Calculations on ZnIrTaMg in F-43m with PET-OMAD-S (machine-learned potential) yield an isotropic shear modulus μ (Hill approximation) of 55.72 GPa, a Young's modulus E in the Hill approximation of 151.0 GPa, a stiffness matrix element C11 of 204.2 GPa, a stiffness matrix element C12 of 157.9 GPa, a stiffness matrix element C44 of 98.94 GPa and a polycrystalline Poisson's ratio ν (Hill average) of 0.355.
Calculations on CdSrRb<sub>2</sub>As<sub>2</sub> in P-4m2 with LDA yield an isotropic shear modulus μ (Hill approximation) of 11.84 GPa, a Young's modulus E in the Hill approximation of 31.07 GPa, a stiffness matrix element C11 of 52.25 GPa, a stiffness matrix element C12 of 17.10 GPa and a stiffness matrix element C13 of 16.81 GPa.